Calculated properties

BaZnP2 (space group I4/mmm)
functional: DFT (r2SCAN)
Zn NQCC (absolute value): 2.52 MHz
Zn NQR frequency ν_NQR (highest line): 0.756 MHz

Ti2Ta2C3 (space group C2/m)
functional: DFT (r2SCAN)
Ta NQCC (absolute value): 1826 MHz
Ta NQR frequency ν_NQR (highest line): 390 MHz

CaRuAl4Si2 (space group P4/mmm)
functional: DFT (r2SCAN)
Ru NQCC (absolute value): 67.7 MHz
Ru NQR frequency ν_NQR (highest line): 20.3 MHz
electric field gradient Vzz at Al: 2.02 ×10²¹ V/m²
ηQ(Al): 1
Al NQCC (absolute value): 7.17 MHz
Al NQR frequency ν_NQR (highest line): 1.90 MHz

TbCo2B2 (space group I4/mmm)
functional: DFT (r2SCAN)
B NQCC (absolute value): 0.960 MHz
B NQR frequency ν_NQR (highest line): 0.480 MHz

ZrSb(PO4)3 (space group R3c)
functional: DFT (r2SCAN)
Sb NQCC (absolute value): 5.81 MHz
Sb NQR frequency ν_NQR (highest line): 1.74 MHz
electric field gradient Vzz at P: -2.63 ×10²¹ V/m²
ηQ(P): 0.62

C2H8N2S2Zn2 (space group Pbca)
functional: r2SCAN+rVV10
Zn NQCC (absolute value): 6.01 MHz
Zn NQR frequency ν_NQR (highest line): 1.77 MHz
electric field gradient Vzz at C: 2.45 ×10²¹ V/m²
ηQ(C): 0.32
electric field gradient Vzz at S: -3.08 ×10²¹ V/m²
ηQ(S): 0.60

CsAuCl2 (space group P63/mmc)
functional: r2SCAN+rVV10
Cl NQCC (absolute value): 34.7 MHz
Cl NQR frequency ν_NQR (highest line): 17.3 MHz

Zr4AlGe (space group P4/mcc)
functional: DFT (r2SCAN)
Al NQCC (absolute value): 4.75 MHz
Al NQR frequency ν_NQR (highest line): 1.42 MHz
electric field gradient Vzz at Ge: 13.6 ×10²¹ V/m²
ηQ(Ge): 0.00
Ge NQCC (absolute value): 64.5 MHz
Ge NQR frequency ν_NQR (highest line): 10.7 MHz

InAs3 (space group R-3m)
functional: DFT (r2SCAN)
As NQCC (absolute value): 88.7 MHz
As NQR frequency ν_NQR (highest line): 47.3 MHz

Ca2MgGe2 (space group P4/mbm)
functional: DFT (r2SCAN)
Mg NQCC (absolute value): 6.78 MHz
Mg NQR frequency ν_NQR (highest line): 2.03 MHz
electric field gradient Vzz at Ge: -8.97 ×10²¹ V/m²
ηQ(Ge): 0.40
Ge NQCC (absolute value): 42.5 MHz
Ge NQR frequency ν_NQR (highest line): 6.99 MHz

Sc2MgC (space group P63/mmc)
functional: DFT (r2SCAN)
Mg NQCC (absolute value): 5.76 MHz
Mg NQR frequency ν_NQR (highest line): 1.73 MHz
electric field gradient Vzz at C: 0.59 ×10²¹ V/m²
ηQ(C): 0.00

Hf2CoIr2CuGa2 (space group P-4m2)
functional: DFT (r2SCAN)
Co NQCC (absolute value): 1.54 MHz
Co NQR frequency ν_NQR (highest line): 0.330 MHz
electric field gradient Vzz at Ga: -0.57 ×10²¹ V/m²
ηQ(Ga): 0.52
Ga NQCC (absolute value): 2.37 MHz
Ga NQR frequency ν_NQR (highest line): 1.24 MHz

La2Pt4Zn3In (space group P-4m2)
functional: DFT (r2SCAN)
In NQCC (absolute value): 122 MHz
In NQR frequency ν_NQR (highest line): 20.3 MHz

BiGaO3 (space group Pnma)
functional: DFT (r2SCAN)
Ga NQCC (absolute value): 1.40 MHz
Ga NQR frequency ν_NQR (highest line): 0.799 MHz

Ca2Pt6Sb (space group C2/m)
functional: DFT (r2SCAN)
Sb NQCC (absolute value): 146 MHz
Sb NQR frequency ν_NQR (highest line): 43.0 MHz

Ca2LaBiO6 (space group P21/c)
functional: DFT (r2SCAN)
La NQCC (absolute value): 77.0 MHz
La NQR frequency ν_NQR (highest line): 15.2 MHz
electric field gradient Vzz at Bi: -7.01 ×10²¹ V/m²
ηQ(Bi): 0.99
Bi NQCC (absolute value): 71.5 MHz
Bi NQR frequency ν_NQR (highest line): 10.9 MHz

Ca2Mg2As2O (space group I4/mmm)
functional: DFT (r2SCAN)
Mg NQCC (absolute value): 8.72 MHz
Mg NQR frequency ν_NQR (highest line): 2.61 MHz
electric field gradient Vzz at As: 2.23 ×10²¹ V/m²
ηQ(As): 0.00
As NQCC (absolute value): 16.8 MHz
As NQR frequency ν_NQR (highest line): 8.40 MHz

RbK2ZrF7 (space group Cm)
functional: DFT (r2SCAN)
K NQCC (absolute value): 3.46 MHz
K NQR frequency ν_NQR (highest line): 1.81 MHz
electric field gradient Vzz at Zr: -1.37 ×10²¹ V/m²
ηQ(Zr): 0.82
Zr NQCC (absolute value): 5.84 MHz
Zr NQR frequency ν_NQR (highest line): 1.59 MHz

SrLaCu2Sb2 (space group P-3m1)
functional: r2SCAN+rVV10
La NQCC (absolute value): 3.39 MHz
La NQR frequency ν_NQR (highest line): 0.726 MHz
electric field gradient Vzz at Cu: 5.19 ×10²¹ V/m²
ηQ(Cu): 0.00
Cu NQCC (absolute value): 27.6 MHz
Cu NQR frequency ν_NQR (highest line): 13.8 MHz

BiNiV2O8 (space group P-3m1)
functional: r2SCAN+U
Ni NQCC (absolute value): 5.62 MHz
Ni NQR frequency ν_NQR (highest line): 2.81 MHz
electric field gradient Vzz at V: 2.48 ×10²¹ V/m²
ηQ(V): 0.00
V NQCC (absolute value): 3.12 MHz
V NQR frequency ν_NQR (highest line): 0.669 MHz

RbVF4 (space group Cmmm)
functional: r2SCAN+U
V NQCC (absolute value): 8.77 MHz
V NQR frequency ν_NQR (highest line): 1.72 MHz

ScZrNi2Al4 (space group Amm2)
functional: DFT (r2SCAN)
Zr NQCC (absolute value): 29.5 MHz
Zr NQR frequency ν_NQR (highest line): 8.28 MHz

EuP6N12H4 (space group Fmm2)
functional: DFT (r2SCAN)
H NQCC (absolute value): 0.233 MHz
H NQR frequency ν_NQR (highest line): 0.185 MHz

manganese perrhenate (space group C2/m)
functional: r2SCAN+U+rVV10
Re NQCC (absolute value): 517 MHz
Re NQR frequency ν_NQR (highest line): 140 MHz